formula & space group & case & experiment & method & remark & result \\
\hline
zinc-blende gallium arsenide & F-43m & under uniaxial strain of +4.5% in the [001] direction, other dimensions fixed & unstrained GaAs (sphalerite, F-43m): band gap 1.43 eV (at Γ) & DFT-HSE06 & - & theoretical smallest direct gap 0.908 eV \\
W3Cu2Al3 & P3m1 & - & - & DFT-HSE06 & - & density of states within about 0.2 eV of the Fermi level 0.403 states/eV per atom \\
rhombohedral TlAg2PBr6 & R-3 & - & - & DFT-PBEsol & - & bulk modulus 13 GPa \\
cubic ZnAgPd2 & Fm-3m & at 16 GPa & - & BEEF-vdW & - & lowest optical phonon at the zone centre (negative if imaginary) 166.8 cm⁻¹ \\
Ba2SrNa & F-43m & - & - & rMS-RPBEl & doubtful & mean Fermi velocity 2.513 10⁵ m/s \\
trigonal GaPbCsCl6 & P312 & - & - & DFT-PBEsol & doubtful & hole mass (harmonic mean over directions) 6.309 m_e \\
rhombohedral Mn3V2Si & R-3m & - & - & DFT-r2SCAN & doubtful & magnetic moment 0.6 μB/atom \\
L12 SnPt3 & Pm-3m & - & - & HISS+SOC & without LO-TO splitting & highest zone-center phonon 181 cm-1 \\